Calculated properties

rhombohedral NiAg [R3̄m]; DFT (PBEsol); formation energy per atom 0.3 eV atom⁻¹
orthorhombic ordered Sn₀.₂₅Ge₀.₁₂₅Si₀.₆₂₅ [Cmm2]; r2SCAN meta-GGA; formation energy per atom 0.1 eV atom⁻¹
Ru2PtNi [C2/m]; RPBE (remark: doubtful: it includes the strain energy of another functional's geometry); formation energy per atom 0.1 eV atom⁻¹
cubic NbN [Fm3̄m]; DFT (PBEsol); formation energy per atom -1.2 eV atom⁻¹ [experiment: NbN (phase not stated): formation enthalpy -237.7 kJ/mol (298 K)]
pyrite-type PtBi₂ [Pa3̄]; LAK (remark: doubtful: it includes the strain energy of another functional's geometry); formation energy per atom -0.1 eV atom⁻¹
TaNi3 [Pmmn]; SCAN (remark: doubtful: it includes the strain energy of another functional's geometry); formation energy per atom -0.3 eV atom⁻¹
trigonal Ca₂SbI [P3m1]; DFT (PBEsol); formation energy per atom -1.3 eV atom⁻¹
SnHfSi2O8 [Imm2]; MACE-MPA-0 (machine-learned potential); formation energy per atom -2.6 eV atom⁻¹
B2NP [Cm]; PBE+D3; formation energy per atom -0.5 eV atom⁻¹
tavorite-type VPO₄F; PBE+U; formation energy per atom -2.7 eV atom⁻¹
orthorhombic Hf₃W₃Zn₄ [Amm2]; DFT (PBE); formation energy per atom 0.2 eV atom⁻¹
SnBiSbTe₄, freestanding sheet; PET-MAD-S 1.6 (machine-learned potential); formation energy per atom -0.2 eV atom⁻¹